First-principles data

At the GAM level, the point defect Cd_{Ag} (3-fold site) in Ca2RuAg3O6 [C2/m, monoclinic] (1 in 9) (remark: not the ground state; doubtful) shows a theoretical widest gap in the density of states around EF of 0.252 eV.

According to ωB97X, tetragonal WO3 [P4/ncc] has a theoretical widest gap in the density of states around EF of 7.229 eV and a theoretical E_gap (HOMO-LUMO) of 7.229 eV. Experimentally, WO3 (P21/c) has a band gap of 2.8 eV (approximate).

At the rev-vdW-DF2 level, a (10-11) film of PtAg2 (about 11 Å thick ({511} on the underlying cubic axes), with Au for the outermost Ag) shows a theoretical bandgap energy of 0.00 eV.

According to hybrid DFT (HSE06), the point defect Br_{Cl} in a sheet of Y2GeCl2 (1 in 14) has a theoretical widest gap in the density of states around EF of 0.605 eV and a theoretical E_gap (HOMO-LUMO) of 0.605 eV.

At the r2SCAN+rVV10 level, the (10-11) facet of BaFe2H6 [P6/mmm, hexagonal] (6.2 Å film) shows a max. atomic spin moment ms of 2.699 μ_B.

At the DFT-PBEsol level, Ti2TlInSn2 [Pm, monoclinic] shows a V/N of 20.6 Å^3/atom.

According to DFT-PBEsol, the (110) facet of AgInSn [F-43m, cubic] (11.7 Å film) has a workfunction of 4.29 eV.

At the DFT (r2SCAN) level, the (10-10) facet of Hf2VN3 [P-3m1, trigonal] (10.8 Å film) (remark: doubtful) shows a surface energy of 2.47 J/m².